Calculated properties

When monoclinic V3Li3S5Se in Cm, #8 (+1.5% (001) biaxial strain) is calculated with PBE, the density of states within about 0.4 eV of the Fermi energy is 0.517 states/eV per atom. When Si5C7 in Cm (-1% biaxial strain in the (010) plane) is calculated with r2SCAN+D3(BJ), the density of states within about 0.4 eV of the Fermi energy is 0.083 states/eV per atom.